| compound | space group | method | result |
|---|---|---|---|
| NbTe2 | P6_3/mmc, hexagonal | r²SCAN+D3(BJ) | density of states within about 0.4 eV of the Fermi level 0.632 states/eV per atom |
| Ag2CaSe4 | I4_1/a, tetragonal | PBEsol | density of states within about 0.4 eV of the Fermi level 0.310 states/eV per atom; shear modulus (Hill average) 8.83 GPa; Young's modulus (Hill average) 24.79 GPa; elastic constant C11 52.81 GPa; elastic constant C12 28.22 GPa; elastic constant C13 54.72 GPa |
| In3RhMg2 | R-3m, rhombohedral | PBEsol | density of states within about 0.4 eV of the Fermi level 0.383 states/eV per atom; shear modulus (Hill average) 26.19 GPa; Young's modulus (Hill average) 70.40 GPa; elastic constant C11 96.95 GPa; elastic constant C12 56.66 GPa; elastic constant C13 55.85 GPa |
| V3HfO8 | Immm, orthorhombic | AM05 | density of states within about 0.4 eV of the Fermi level 0.510 states/eV per atom; spin polarisation near the Fermi level 92.02 %; largest spin moment on one atom 1.114 μB |